compound & space group & system & method & remark & result \\
\hline
Ga$_{7}$P$_{3}$As$_{4}$ & Imm2 & neutral P on the As site (P$_\text{As}$) (site 1 of 4), 28-site supercell, all Δμ = 0 relative to the elemental phases & PBEsol & - & formation enthalpy -0.18 eV \\
Hf$_{2}$ZrZnP & Cmc2$_{1}$ & - & PET-OMAD-S (machine-learned potential) & - & transverse acoustic velocity v$_{T}$ in polycrystalline form 2.283 km s⁻¹; Debye temperature (elastic) 285.4 K \\
Li2O & Pnma & Si substituting for Li (4-fold site), 1 in 32 & HSE06 & - & relative change in mean atomic volume 14.09 % \\
TiVGe & Pnma & - & LDA & doubtful: it includes the strain energy of another functional's geometry & ΔE$_{f}$ -0.60 eV per atom \\
Na$_{2}$TiF$_{6}$ & P$\bar{3}$1m & neutral Ti on the Na site (Ti$_\text{Na}$), calculated in a cell of 27 atoms & optB86b-vdW & - & net magnetic moment of the simulation cell (spin only) 3 μB; highest spin moment of any atom 1.060 μB \\
CaIr$_{2}$GaSi & - & (100)-oriented slab, thickness: approx. 8 Å, indexing: ordered cell, substitution: Sr for outermost Ca & HSE06 & - & calculated E$_{g}$ 0.00 eV \\
Y$_{4}$ZnSe$_{3}$ & I4/mmm & S-on-Se substitution (S$_\text{Se}$) (site 1 of 2), substituted fraction x = 1/12 & HISS & - & DOS near E$_{F}$ (about ±0.4 eV) 0.344 states/eV per atom \\
CaPt$_{2}$Ga$_{2}$ & P4/nmm & neutral Pt on the Ca site (Pt$_\text{Ca}$), 30-site supercell, all Δμ = 0 relative to the elemental phases & PBEsol & - & formation enthalpy 2.90 eV \\
MgZn5S5Se & P3m1 & neutral S vacancy (site 1 of 5), 36-atom cell & r2SCAN & - & average outward breathing displacement of the defect's nearest neighbours -0.104 angstrom; maximum host-atom displacement Δr$_{max}$ 0.738 angstrom \\
LiTcF$_{6}$ & Fm$\bar{3}$m & neutral Tc on the Li site (Tc$_\text{Li}$), calculated in a cell of 32 atoms & OFR2 & doubtful: the average over energy may be far from the value at the Fermi level itself, and can even change the other way & DOS near E$_{F}$ (about ±0.4 eV) 0.910 states/eV per atom \\
ordered InP$_{0.5}$Sb$_{0.5}$ & P$\bar{1}$ & As-on-P substitution (As$_\text{P}$) (6-fold site), substituted fraction x = 1/9 & HSE06 & - & substitutional energy -0.21 eV \\
(010) La$_{2}$NiAu$_{2}$ surface & C2/m & 8.0 Å thin film & r2SCAN & - & average nearest-neighbor distance 2.644 angstrom; film thickness t from the outermost nuclear positions 6.451 angstrom; shortest interatomic distance 2.556 angstrom \\